DFT (r2SCAN) predicts that Lu2C3N6 (C2/m) has an arithmetic mean of the Voigt and Reuss shear moduli of 51.34 GPa, an E_VRH of 134.7 GPa, a ν_VRH of 0.312, a longitudinal wave velocity of the polycrystalline aggregate of 5.662 km/s and a polycrystalline shear wave velocity of 2.958 km/s.
PET-OMat-S (machine-learned potential) gives MgW2Si2 (P4/mbm) an arithmetic mean of the Voigt and Reuss shear moduli of 97.42 GPa, an E_VRH of 246.1 GPa, an elastic constant C11 of 262.3 GPa, an elastic constant C12 of 89.15 GPa, an elastic constant C13 of 135.9 GPa and an elastic constant C33 of 342.6 GPa.
MACE-MPA-0 (machine-learned potential) gives Sr3PtO4 (I4/mmm) an arithmetic mean of the Voigt and Reuss shear moduli of 26.84 GPa, an E_VRH of 73.32 GPa, an elastic constant C11 of 214.1 GPa, an elastic constant C12 of 106.8 GPa, an elastic constant C13 of 22.07 GPa and an elastic constant C33 of 140.0 GPa.
PET-OMat-S (machine-learned potential) predicts that EuZn2GaSi (I4mm) has an arithmetic mean of the Voigt and Reuss shear moduli of 45.55 GPa, an E_VRH of 110.5 GPa, an elastic constant C11 of 121.0 GPa, an elastic constant C12 of 22.61 GPa, an elastic constant C13 of 41.74 GPa and an elastic constant C33 of 124.5 GPa.
PET-OMat-S (machine-learned potential) gives PbSi4GeC4 (Cm) an arithmetic mean of the Voigt and Reuss shear moduli of 95.06 GPa, an E_VRH of 232.4 GPa, a ν_VRH of 0.222, a longitudinal wave velocity of the polycrystalline aggregate of 7.063 km/s, a polycrystalline shear wave velocity of 4.220 km/s and a Debye temperature ΘD from the average sound velocity of 581.2 K.
HISS predicts that BeGaB (F-43m) has an arithmetic mean of the Voigt and Reuss shear moduli of 137.2 GPa, an E_VRH of 318.2 GPa, an elastic constant C11 of 389.2 GPa, an elastic constant C12 of 38.99 GPa, an elastic constant C44 of 116.5 GPa and a ν_VRH of 0.159.
PET-OMat-S (machine-learned potential) gives AgInSn (Amm2) (remark: doubtful: it relaxed to a cell whose proportions differ from the given one's by over 8%) an arithmetic mean of the Voigt and Reuss shear moduli of 12.80 GPa, an E_VRH of 35.12 GPa, a ν_VRH of 0.372, a longitudinal wave velocity of the polycrystalline aggregate of 2.817 km/s, a polycrystalline shear wave velocity of 1.273 km/s and a Debye temperature ΘD from the average sound velocity of 148.3 K.
PET-OMAD-S (machine-learned potential) gives CsKAg2Te2 (P-3m1) an arithmetic mean of the Voigt and Reuss shear moduli of 14.78 GPa, an E_VRH of 36.97 GPa, an elastic constant C11 of 67.31 GPa, an elastic constant C12 of 28.72 GPa, an elastic constant C13 of 10.38 GPa and an elastic constant C33 of 24.70 GPa.
PET-OMat-S (machine-learned potential) gives MgCu2ZrTe4 (I-42m) an arithmetic mean of the Voigt and Reuss shear moduli of 10.60 GPa, an E_VRH of 29.47 GPa, an elastic constant C11 of 52.52 GPa, an elastic constant C12 of 40.16 GPa, an elastic constant C13 of 39.25 GPa and an elastic constant C33 of 58.59 GPa.
PET-OMat-S (machine-learned potential) gives TiVPd2Si4 (P4/mmm) an arithmetic mean of the Voigt and Reuss shear moduli of 30.06 GPa, an E_VRH of 84.61 GPa, an elastic constant C11 of 170.8 GPa, an elastic constant C12 of 158.5 GPa, an elastic constant C13 of 122.7 GPa and an elastic constant C33 of 219.0 GPa.
SevenNet-l3i5 (machine-learned potential) predicts that NbVW (I4mm) has an arithmetic mean of the Voigt and Reuss shear moduli of 34.73 GPa, an E_VRH of 98.81 GPa, an elastic constant C11 of 268.3 GPa, an elastic constant C12 of 174.7 GPa, an elastic constant C13 of 190.7 GPa and an elastic constant C33 of 261.6 GPa.
PET-MAD-S 1.6+D3(BJ) (machine-learned potential) gives In3GaAl2P6 (P3m1) an arithmetic mean of the Voigt and Reuss shear moduli of 37.53 GPa, an E_VRH of 96.41 GPa, an elastic constant C11 of 127.4 GPa, an elastic constant C12 of 54.47 GPa, an elastic constant C13 of 36.83 GPa and an elastic constant C33 of 160.1 GPa.